Computed values

Task: estimate the RPBE on rescaled r²SCAN geometries result for Ar bound to the Ta vacancy in tantalum mononitride (space group P-6m2) (Ar coordinated by 6 N and 8 Ta, vacancy formation energy included, Ar referenced to Ar gas and removed Ta to elemental Ta) (remark: not checked against measurements).
Answer: solution energy E_sol excluding zero-point energy 10.19 eV and E_sol incl. r2SCAN ZPE 10.25 eV

Q: What does ωB97M-V//r²SCAN+rVV10 give for the reaction Al* + 3 F* + 2 NH3(g) → Al vacancy + AlF(NH2)2(g) + 2 HF(g) at a top Al atom (originally bonded to 6 F) on α-AlF3(01-12) at its sixfold site (1.92 nm² cell) (remark: r2SCAN+rVV10 missed its lab check on which materials etch)?
A: The overall ΔE per removed atom is 7.33 eV.

Q: What does r2SCAN give for a Ga atom (bonded to 4 O; 3.91 Å from the defect) at interstitial H (charge +1; as a hydroxyl; nearest metals Ga at 2.5 Å, Ga at 2.6 Å, Ga at 2.6 Å, Ga at 3.1 Å and Ga at 3.2 Å) in amorphous In-Ga-Zn oxide (In:Ga:Zn = 1:4:1) (remark: such values missed their lab check; a learned potential made the glass; the sign means little, as η is near 1)?
A: The nuclear quadrupole coupling constant C_Q of ⁷¹Ga is 16.7 MHz and the quadrupolar asymmetry is 0.92.

Q: What does PBEsol on r²SCAN geometries give for Ir_{i} diffusion in dititanium nitride (space group P42/mnm) (remark: not checked against measurements; a lower, disordered structure isn't counted)?
A: The diffusion barrier along [001] is 0.42 eV, the barrier to long-range 3D migration is 2.23 eV and the transition-state solution energy of Ir, highest saddle, vs. elemental bulk Ir is 4.57 eV.

Task: estimate the r²SCAN+rVV10 result for initially bare tetragonal SrTiO3(001), TiO2-ended, after replacing 2.5 O per nm² by S (1.21 nm² cell) (remark: a rebuilt layer, which a real surface needn't reach).
Answer: surface-modification-induced change in vacuum level relative to the electrostatic potential at the slab center -0.13 eV

Q: What does rev-vdW-DF2 give for an ordered monolayer of the phosphonic acid C12H27O3P (R-PO(OH)2 → RPO3H* + H*, R = dodecyl, H* on a surface anion) on bare (100)-oriented MgO surface (grafting density 4.55 molecules/nm², 2 per simulation cell) (remark: not checked against measurements; protons moved, so the layer isn't quite the equation's product; the molecules pull a cation off the surface, and may etch it)?
A: The energy change per molecule on reaction of the gas with the uncoated surface (negative if energy is released) is -3.51 eV and the monolayer formation energy per unit area from the uncoated surface and the gas (negative if favourable) is -16.0 eV/nm².

Q: What does r²SCAN ΔSCF on r²SCAN+rVV10 geometries give for a C atom (bonded to 3 H and C) of intact adsorbed EtOH on α-Al2O3(0001) after hydroxylation, with 5.1 OH/nm² in terminal and 5.1 OH/nm² in bridging positions (surface coverage 0.73 nm⁻²) (remark: a bond of the surface opens)?
A: The binding energy Eb of the carbon 1s level with respect to the vacuum level of the surface without adsorbates (calibrated to one measured line) is 291.36 eV.

Q: What does rev-vdW-DF2 give for an ordered monolayer of the alcohol C18H38O (R-OH → RO* + ½ H2, R = octadecyl) on pristine (100) facet of Cu (grafting density 5.26 molecules/nm², 2 per simulation cell)?
A: The number of gauche defects in the tails is 0 per cell, the average number of bonds to the surface is 3 per molecule and the average O–Cu bond length (molecule–surface) is 2.11 Å.

Q: What does r²SCAN on r²SCAN+rVV10 geometries give for a Mo atom (bonded to 6 F, and to O of the surface) of intact adsorbed MoF6 on bare wurtzite ZnO(10-10) surface (surface coverage 0.75 nm⁻²) (remark: at best metastable, as a reacted form is lower; a bond of the surface opens)?
A: The Mo Bader charge (ground state) is 3.06 e.

Q: What does ωB97M-V//r²SCAN+rVV10 give for the ligand transfer F* + SiCl4 → Cl* + SiFCl3, which hands Cl to a top Hf atom (originally bonded to 6 F; already with 1 Cl in place of as many F) on HfF4(100) (1.52 nm² cell) (remark: not checked against measurements)?
A: The adsorption energy of the unreacted molecule (negative = exothermic) is -0.62 eV, the overall reaction energy, separated reactants to separated products is -0.05 eV, the ΔE from separated reactants to adsorbed products, prior to desorption is -0.57 eV and the energy of the desorbed gaseous product relative to its adsorbed state is 0.52 eV.

Q: What does HSE06 on r²SCAN geometries give for an O atom (bonded to 4 Zn at 1.87 to 2.32 Å) in Ga-Zn-O in the amorphous phase (Ga:Zn at. ratio 1:2) (quenched structure 6, no defects) (remark: such values missed their lab check; a learned potential made the glass)?
A: The ¹⁷O quadrupolar coupling constant C_Q is 3.95 MHz.

Q: What does HISS give for an O vacancy with added N near the interface of amorphous SiO2 on amorphous InGaZnO4 (0.8 Å into the amorphous InGaZnO4 from interface 1) (remark: one site in one model; the glass itself may hold the carrier; includes a wider rearrangement of the stack; an unsure charge correction; the same calculation in HSE06 missed its lab check)?
A: The thermodynamic transition level ε(+5/0) relative to the valence band maximum of amorphous InGaZnO4 is 2.66 eV and the thermodynamic transition level ε(+5/-1) relative to the valence band maximum of amorphous InGaZnO4 is 2.68 eV.

Q: What does rev-vdW-DF2 give for the band of the O-H stretch of hydrogen-bonded OH bonded to Si (the lower in wavenumber of 2 such; one mode per cell) at the reacting site after the step O-H* + O-Hf(OH)3* → (O)2Hf(OH)2* + H2O (earlier: HfCl4 binds at O-H and loses Cl as HCl, then H2O replaces the grafted group's Cl with OH, releasing HCl (three times)) on a-SiO2 surface at a coverage of 4.1 OH/nm² (lateral cell size 1.5 nm²) (remark: such values missed their lab check in r2SCAN+rVV10; one small patch, and a learned potential made the glass; the product may have lower forms)?
A: The harmonic vibrational wavenumber ν̃ is 3136 cm⁻¹.

Q: What does r²SCAN+rVV10 give for initially bare CoSi2(111), ending in a Si-Co-Si trilayer, after adsorbing 3.6 F per nm² (1.10 nm² cell) (remark: from a provisional projection)?
A: The ICOHP_avg,after of retained Si–Co back bonds for surface Si coordinated by 1 added F is -1.99 eV.

Q: What does TASK on r²SCAN geometries give for InSb (F-43m) with Ge on 3.12% of the Sb sites (4.5×10²⁰ cm⁻³) (periodic array of neutral dopants, at the undoped r2SCAN+rVV10 lattice, no spin-orbit coupling) (remark: not checked against measurements)?
A: The shift of the valence band maximum on doping, referenced to the host atomic cores is 0.058 eV, the VBM spectral weight is 99 %, the projection of the VBM state onto Ge is 2.6 %, the CBM shift upon doping, with host-core alignment is 0.026 eV, the conduction-band-edge spectral weight after doping is 100 % and the atom-projected weight of Ge at the conduction band edge EC is 1.9 %.

Q: What does HSE06 on r²SCAN geometries give for an In atom (neighbours O at 2.06, 2.10, 2.11, 2.15 and 2.22 Å; nearest metal In at 3.14 Å; 2.58 Å from the defect) at interstitial H (charge +1; as a hydroxyl; nearest metals In at 2.6 Å, In at 2.6 Å, In at 2.6 Å, In at 2.8 Å and In at 3.4 Å) in In-Zn-O in the amorphous phase (In:Zn at. ratio 5:1) (remark: such values missed their lab check, which had only other elements; a learned potential made the glass)?
A: The C_Q (e²qQ/h) of ¹¹⁵In is 300 MHz and the quadrupolar asymmetry is 0.27.